Crystal, System, Theory, Remark, Thermodynamic threshold energy at 0 K [eV]
gas-phase ion-pair formation e⁻ + AuMe3(PMe3) → AuMe2(PMe3)⁺ + CH3⁻ + e⁻, -, r2SCAN-D4//ωB97X-D3(BJ), not checked against measurements, 8.22
the gas-phase dissociative ionization e⁻ + SiMe2(NMe2) → SiMe2⁺ + NMe2 + 2 e⁻, -, PBE0-D3(BJ)//ωB97X-D3(BJ), not checked against measurements, 10.53
gas-phase dissociative ionization e⁻ + SnMe3(NC4H8) → SnMe2(NC4H8) + CH3⁺ + 2 e⁻, ligand: pyrrolidino, B2GP-PLYP-D3(BJ)//ωB97X-D3(BJ), not checked against measurements, 12.54
gas-phase dissociative electron attachment e⁻ + CrCp2 → CrCp + Cp⁻, -, ωB97M-V//ωB97X-D3(BJ), not checked against measurements, 2.03
gas-phase dissociative ionization e⁻ + SiMe3(vinyl) → SiMe2(vinyl) + CH3⁺ + 2 e⁻, -, B2GP-PLYP-D3(BJ)//ωB97X-D3(BJ), not checked against measurements, 13.56
the gas-phase dissociative electron attachment e⁻ + Al(NEt2) → Al + NEt2⁻, -, B2GP-PLYP-D3(BJ)//ωB97X-D3(BJ), not checked against measurements, 3.04
gas-phase ion-pair formation e⁻ + acnac → CH3NCCHC(O)CH3⁺ + CH3⁻ + e⁻, parent molecule: the neutral radical of the 4-methylamino-3-penten-2-onato ligand, ωB97M-V//ωB97X-D3(BJ), not checked against measurements, 9.63
gas-phase dissociative electron attachment e⁻ + ZnMe(nPr) → Zn(nPr)⁻ + CH3, -, B2GP-PLYP-D3(BJ)//ωB97X-D3(BJ), not checked against measurements, 2.22
gas-phase negative ion formation via e⁻ + CrOF3 → CrF3 + O⁻, -, B2GP-PLYP-D3(BJ)//ωB97X-D3(BJ), not checked against measurements; spin-contaminated, 1.64
"e + MoFCl2 → F + MoCl2+ + 2e (dissociative ionization, gas phase)", -, B2GP-PLYP-D3(BJ)//ωB97X-D3(BJ), not checked against measurements, 13.78
gas-phase dissociative electron attachment e⁻ + MoCpCl2 → MoCpCl + Cl⁻, -, r2SCAN-D4//ωB97X-D3(BJ), not checked against measurements, 0.46
gas-phase dissociative ionization e⁻ + Co(C2Me2)(CO)(NO) → Co(C2Me2)(NO) + CO⁺ + 2 e⁻, C2Me2: 2-butyne, PBE0-D3(BJ)//ωB97X-D3(BJ), not checked against measurements, 15.38
gas-phase dissociative electron attachment e⁻ + Me2SO → CH3S(O)CH2 + H⁻, parent molecule: dimethyl sulfoxide, ωB97M-V//ωB97X-D3(BJ), not checked against measurements, 3.56
"e + AlHF → F + AlH+ + 2e (dissociative ionization, gas phase)", -, PBE0-D3(BJ)//ωB97X-D3(BJ), not checked against measurements, 13.39
"dissociative electron ionisation of an isolated CH2FBr molecule giving neutral CHFBr, H⁺ and 2 outgoing electrons", -, PBE0-D3(BJ)//ωB97X-D3(BJ), -, 17.68
Br atom elimination from GeBr4 upon gas-phase electron capture to leave the GeBr3⁻ anion, -, r2SCAN-D4//ωB97X-D3(BJ), not checked against measurements, -0.72